Computed values

- MoCl2* + H* -> MoCl* + HCl* step on the Si-terminated Mo5Si3(110) slab: RPBE//rev-vdW-DF2 (remark: this method puts whole depositions too far uphill) ΔE_rxn (species adsorbed separately) 1.47 eV